DFT results

LaRh₂In₂ in P4/nmm | DFT-r2SCAN | formation energy: -0.64 eV/atom
Si2BP in I-42d | HSEsol | theoretical least direct gap: 0.85 eV | density: 2.72 g/cm³ | energy above competing phases: 46 meV/atom
powellite (CaMoO₄), (001) surface | r2SCAN+rVV10 | semilocal electron affinity: 4.00 eV | semilocal ionisation energy: 7.78 eV
BaTeSe₂ in Pm, neutral Te monovacancy (V_Te), Te-rich | r2SCAN+rVV10 | formation energy: 0.36 eV
Ba₁₃Nb₁₄O₄₂ in P1̄ | DFT-r2SCAN | shear modulus: 102 GPa | Young's modulus: 260 GPa
MgZr₄N in C2/c | DFT-r2SCAN | formation energy: -0.65 eV/atom
Tc₃Ni in Pm3̄m | DFT-r2SCAN | shear modulus: 137 GPa | Young's modulus: 358 GPa
Pd₈Si₂P in C2/m | DFT-r2SCAN | volume: 14.3 Å³/atom
Zn8AlSi7Sb16 in I-4, (121) surface | DFT-r2SCAN | surface energy: 0.72 J/m2
LuAuAl in P-62m | DFT-PBEsol | bulk modulus: 111 GPa
KMo3Te3 in P63/m, (11-20) surface | r2SCAN+rVV10 | work function: 3.92 eV
Sr₂Sn(OH)₈(010) in P2₁/c | DFT-r2SCAN | surface energy: 0.42 J/m2
HgCd3O4 in Pmn21 | DFT-r2SCAN | bulk modulus: 95 GPa
SmFe₄Co(101̄0) in P6̄m2 | DFT-r2SCAN | surface energy: 1.85 J/m2
Ca₂Al₂O₅ in Ima2 | DFT-r2SCAN | shear modulus: 85 GPa | Young's modulus: 217 GPa
Y₃Cu₄ScW₈O₃₂ in C2 | DFT-HSE06 | formation energy: -2.28 eV/atom